ScLu₂TaO₇ (Cmcm) was studied in r2SCAN, where its ρ equals 8.433 g/cm^3, its average nearest-neighbour interatomic distance equals 2.065 Å, its lattice parameter a equals 7.286 Å, its cell parameter along the b axis equals 10.27 Å, its lattice constant c equals 7.243 Å and its average nearest-neighbor distance around Sc (CN = 8) equals 2.396 Å. Within PBEsol, ordered CaAuP₀.₅As₀.₅ (P3m1) (at 4 GPa) is found to have an atomic volume of 19.8 Å³/atom.